crystal, space group, case, functional, remark, formation enthalpy [eV]
Sn2Ge3Se2Te3, "R3m, no. 160", "neutral Se-on-Te antisite (next to 3 Ge), 40 atoms per supercell, pure elements as reference", r2SCAN+SOC, doubtful: it includes the strain energy of another functional's geometry, -0.26
Ti6Bi2N, "P-3m1, no. 164", "neutral H at an interstitial site, 27 atoms per supercell, pure elements as reference", r2SCAN+D3(BJ), -, -0.87
BaRhAl6, "P4/mmm, no. 123", "neutral Al vacancy (next to 3 Al and 2 Rh), 32 atoms per supercell, pure elements as reference", DFT-PBEsol, doubtful, 2.44
Y5ScCu4, P4/mmm, "neutral Sc-on-Cu antisite (site 1 of 2), 40-atom cell, from the pure elements", DFT (LDA), doubtful: it includes the strain energy of another functional's geometry, 1.12
Ag5Al, P4/mmm, "neutral Al interstitial, 24-atom cell, Ag-rich", PET-MAD-S 1.6 (machine-learned potential), -, 2.59
Nb5SiAs2, "C2/c, no. 15", "neutral Si vacancy, 32 atoms per supercell, pure elements as reference", PET-OMat-S (machine-learned potential), -, 2.79
Ru3Co, P-6m2, "neutral Co-on-Ru antisite (next to 3 Co and 9 Ru), 36-atom cell, Co-rich", hybrid DFT (HSE06), doubtful: it includes the strain energy of another functional's geometry, -1.40
MgIr4NiGa2, "P4/mmm, no. 123", "neutral Ir vacancy, 32 atoms per supercell, pure elements as reference", DFT-PBEsol, -, 0.72